DFT results

Within r²SCAN+rVV10, P63/mmc BN(0001) on R-3m RbSmSe2(0001) is found to have a separation work of 0.183 J m⁻², a minimum distance across the interface d_min of 3.28 Å and an interfacial dipole energy of 0.0905 eV.
the Mo (110)/LiF (001) (rock salt structure) interface was studied in r²SCAN+rVV10, where its interfacial distance equals 2.67 Å.
Within r²SCAN+rVV10 with HSE06 band edges, rhombohedral B₆O (0001)/cubic InSb (111)A is found to have a valence band offset ΔE_v (positive if lower in InSb) of -2.18 eV and a conduction band offset ΔE_c (positive if lower in InSb) of 0.532 eV.
Within r2SCAN, LaInO (P4/nmm) is found to have a net magnetic moment μ of 0.00 Bohr magnetons per atom.
Within r²SCAN+rVV10, cubic Tl₂PtCl₆ (100)/hexagonal BaNiO₃ (112̄0) is found to have a separation work of 0.352 J m⁻², a minimum distance across the interface d_min of 2.48 Å and an interfacial dipole energy of 0.240 eV.
Fm-3m Au(100) on P4/nmm BiOCl(001) was studied in r²SCAN+rVV10 with HSE06 band edges (remark: this method failed a lab check: a barrier's change between two metals on one substrate), where its E_c − E_F at the interface equals -0.127 eV and its E_F − E_v at the interface equals 3.49 eV.
Within r²SCAN+rVV10, I4/mmm TiAl3(112) on Fd-3m La2Zr2O7(110) is found to have a minimum distance across the interface d_min of 1.81 Å and an interfacial dipole energy of 1.41 eV.
Within r²SCAN+rVV10 with HSE06 band edges, Fm-3m PbSe(100) on I4/mmm Ca4Sb2O(001) is found to have a valence band offset ΔE_v (positive if lower in Ca₄Sb₂O) of -0.145 eV and a conduction band offset ΔE_c (positive if lower in Ca₄Sb₂O) of -1.20 eV.
Within r²SCAN+rVV10 with HSE06 band edges, WSSe monolayer (Se side down) contacted by ZrN (100) (remark: this method failed a lab check: a barrier's change between two contacts, against spectra) is found to have an E_c − E_F at the interface of 0.288 eV and an E_F − E_v at the interface of 1.64 eV.
Within HSE06 with spin–orbit coupling, the In₀.₇₅Al₀.₂₅As₀.₃₁₂₅P₀.₁₂₅Sb₀.₅₆₂₅/ZnMgTe (31.25% Zn) heterojunction on In₀.₇₅Al₀.₂₅As₀.₃₁₂₅P₀.₁₂₅Sb₀.₅₆₂₅(110) (remark: this method failed a lab check: barrier for electrons) is found to have a conduction band offset ΔE_c (positive if lower in In₀.₇₅Al₀.₂₅As₀.₃₁₂₅P₀.₁₂₅Sb₀.₅₆₂₅) of 1.11 eV.
Within r²SCAN+rVV10, cubic HfN (100)/hexagonal ZrB₂ (0001) is found to have a separation work of 4.21 J m⁻², a minimum distance across the interface d_min of 2.34 Å and a work function of HfN minus that of ZrB₂ of -3.97 eV.
hexagonal MgB₂ (101̄1)/orthorhombic PdSe₂ (001) was studied in r²SCAN+rVV10, where its minimum distance across the interface d_min equals 2.00 Å and its interfacial dipole energy equals -1.25 eV.